a-SiO2 with a surface OH coverage of 4.1 per nm², reaction O-H* + HfCl4 → O-HfCl3* + HCl at a full inhibitor layer of (dimethylamino)trimethylsilane (bound by SiMe3(NMe2) + H* → SiC3H9* + C2H7N; 2.8 per nm²), less one molecule per cell,, 1.45 nm² supercell, gas pressure 10 Pa | transition-state theory on HSE06-D3(BJ)//r²SCAN+rVV10 (remark: not checked against measurements; one patch of a glass that a learned potential made; the slab has a lower form; with estimated vibrations) | log10 of the net rate per site in s⁻¹ at 150 °C, for this reaction in the absence of competing ones 3.1 | log10 of the net rate per site in s⁻¹ at 250 °C, for this reaction in the absence of competing ones 2.5 | log10 of the net rate per site in s⁻¹ at 350 °C, for this reaction in the absence of competing ones 2.0
clean (0001) facet of Ru, reaction HfCp2Cl2 → C10H9Cl2Hf* + H* (by C-H scission; HfCp2Cl2 = dichlorobis(cyclopentadienyl)hafnium) at a full inhibitor layer of acetic acid (bound by AcOH → C2H3O2* + ½ H2; 7.6 per nm²), 1.57 nm² supercell, gas pressure 10 Pa | transition-state theory on r²SCAN+rVV10 (remark: not checked against measurements; a surface atom is drawn up, over an unknown barrier; from a constrained structure, not a true saddle; the final products' energy is unknown; with estimated vibrations) | log10 of the net rate per site in s⁻¹ at 150 °C, for this reaction in the absence of competing ones -66.9 | log10 of the net rate per site in s⁻¹ at 250 °C, for this reaction in the absence of competing ones -54.4 | log10 of the net rate per site in s⁻¹ at 350 °C, for this reaction in the absence of competing ones -45.9
clean (100) surface of TiN, reaction MoF6 → MoF6* (between the inhibitors) at a full inhibitor layer of butanethiol (bound by BuSH → C4H9S* + ½ H2; 5.6 per nm²), less one molecule per cell,, 1.78 nm² supercell, gas pressure 10 Pa | transition-state theory on rev-vdW-DF2//r²SCAN+rVV10 (remark: not checked against measurements; from a constrained structure, not a true saddle; the adsorbed precursor is ionized, so this holds only at about one per cell; the inhibitors move aside, over an unknown barrier; the reference layer relaxed to a lower form; the top may be a constrained point on the way into the layer; with estimated vibrations) | log10 of the net rate per site in s⁻¹ at 250 °C, for this reaction in the absence of competing ones 4.2 | log10 of the net rate per site in s⁻¹ at 400 °C, for this reaction in the absence of competing ones 4.0 | log10 of the net rate per site in s⁻¹ at 550 °C, for this reaction in the absence of competing ones 1.3
a-Si3N4 surface bearing 4.3 NH2 groups and 4.3 NH groups per nm², reaction [C5HF6O2]* + RuO4 → [C5HF6O2]O2RuO2* at a full inhibitor layer of hexafluoroacetylacetone (enol) (bound by Hhfac + NH2* → C5HO2F6* + NH3; 1.7 per nm²), less one molecule per cell,, 1.16 nm² supercell, gas pressure 10 Pa | transition-state theory on rev-vdW-DF2//r²SCAN+rVV10 (remark: not checked against measurements; its edge-sharing tetrahedra may be unusually reactive; one patch of a glass that a learned potential made; the product can fall back, so it assumes a further step that takes 1 s; the slab has a lower form; with estimated vibrations) | log10 of the net rate per site in s⁻¹ at 150 °C, for this reaction in the absence of competing ones -0.6 | log10 of the net rate per site in s⁻¹ at 250 °C, for this reaction in the absence of competing ones -2.5 | log10 of the net rate per site in s⁻¹ at 350 °C, for this reaction in the absence of competing ones -4.1
a-HfO2 with a surface OH coverage of 6.7 per nm², reaction O-H* + HfCp(NMe2)3 → O-Hf(C5H5)(NMe2)2* + HNMe2 (HfCp(NMe2)3 = (cyclopentadienyl)tris(dimethylamido)hafnium) at a full inhibitor layer of butanoic acid (bound by nPrCOOH + OH* → C4H7O2* + H2O; 5.0 per nm²), 1.19 nm² supercell, gas pressure 10 Pa | transition-state theory on rev-vdW-DF2//r²SCAN+rVV10 (remark: not checked against measurements; from a constrained structure, not a true saddle; one patch of a glass that a learned potential made; the final products' energy is unknown; with estimated vibrations) | log10 of the net rate per site in s⁻¹ at 150 °C, for this reaction in the absence of competing ones -107.0 | log10 of the net rate per site in s⁻¹ at 250 °C, for this reaction in the absence of competing ones -88.0 | log10 of the net rate per site in s⁻¹ at 350 °C, for this reaction in the absence of competing ones -75.0
clean (111) facet of Cu, reaction [C2H5S]* + HfCl4 → Cl* + [C2H5S]HfCl3 at a full inhibitor layer of ethanethiol (bound by EtSH → C2H5S* + ½ H2; 6.1 per nm²), 1.48 nm² supercell, gas pressure 10 Pa | transition-state theory on r²SCAN+rVV10 (remark: not checked against measurements; a lower path may exist; from a constrained structure, not a true saddle; the separated products may be too high; the top may be a constrained point on the way into the layer; with estimated vibrations) | log10 of the net rate per site in s⁻¹ at 150 °C, for this reaction in the absence of competing ones -9.7 | log10 of the net rate per site in s⁻¹ at 250 °C, for this reaction in the absence of competing ones -7.9 | log10 of the net rate per site in s⁻¹ at 350 °C, for this reaction in the absence of competing ones -6.6
bare tetragonal W2N(001), of the β-Mo2N type, reaction H2 → H* + H* (on the surface's metal atoms), 1.46 nm² supercell, gas pressure 10 Pa | transition-state theory on r²SCAN+rVV10 (remark: this method missed its lab check on barriers; assumes that the H is carried off; the adsorbed molecule has a nearly broken bond; the slab has a lower form) | log10 of the net rate per site in s⁻¹ at 150 °C, for this reaction in the absence of competing ones 5.3 | log10 of the net rate per site in s⁻¹ at 250 °C, for this reaction in the absence of competing ones 5.2 | log10 of the net rate per site in s⁻¹ at 350 °C, for this reaction in the absence of competing ones 5.2 | log10 of the net rate per site in s⁻¹ at 450 °C, for this reaction in the absence of competing ones 5.1
a-TiO2 with a surface OH coverage of 4.1 per nm², reaction O-H* + MoO2(acac)2 → O-MoO(OH)(acac)2* (MoO2(acac)2 = bis(acetylacetonato)dioxomolybdenum), 1.46 nm² supercell, gas pressure 10 Pa | transition-state theory on ωB97M-V//r²SCAN+rVV10 (remark: r2SCAN+rVV10 missed its lab check on sticking probabilities; a higher saddle may lie on the way; a lower path may exist; a lower, reacted state exists; one patch of a glass that a learned potential made; the product can fall back, so it assumes a further step that takes 1 s; with estimated vibrations) | log10 of the net rate per site in s⁻¹ at 150 °C, for this reaction in the absence of competing ones -9.3 | log10 of the net rate per site in s⁻¹ at 250 °C, for this reaction in the absence of competing ones -8.8 | log10 of the net rate per site in s⁻¹ at 350 °C, for this reaction in the absence of competing ones -10.2 | log10 of the net rate per site in s⁻¹ at 450 °C, for this reaction in the absence of competing ones -11.2